Computed values

tetragonal Pb2 Pd1 in I4/mcm, No. 140 by HSE06 → lattice constant a 6.861 Å, lattice constant c 5.986 Å; vs experiment: a = 6.849, c = 5.833 Å (CuAl2 type, X-ray diffraction)
tetragonal TlS in I4/mcm, No. 140 by RPBE → calculated least direct gap 1.28 eV; vs experiment: TlS (TlS II, α-NaFeO2 type, R-3m): optical gap = 1.0 eV (298 K, metastable high-pressure phase, measured at ambient pressure; approximate, ±0.1 eV, optical absorption)
orthorhombic B11 Ba4 F1 O20 in Cmc2₁, No. 36 by HSE06 → calculated band gap 6.66 eV
Mg2Pb in Fm-3m by optB88-vdW → bulk modulus 36 GPa; vs experiment: bulk modulus = 38.6 GPa (Voigt average from measured stiffnesses)